According to HSE06 hybrid DFT, a sheet of MoTe2 has an electron affinity of 3.63 eV.